Computed values

Crystal & Symmetry & Functional & Density of states within about 0.2 eV of the Fermi level [states/eV per atom] & Mean Fermi velocity [10⁵ m/s] & Spin polarisation near the Fermi level [%] & Largest spin moment on one atom [μB] \\
\hline
Ag1 Al2 Mn1 & P4/mmm & PW91 & 0.452 & 4.311 & -12.85 & 2.061 \\